Computed values

Task: estimate the HSE06 result for a carbon-on-sulfur substitution paired with a niobium-on-molybdenum substitution in 2H-molybdenum(IV) sulfide.
Answer: net spin moment at charge -1 0 μ_B and net spin moment at charge -2 1 μ_B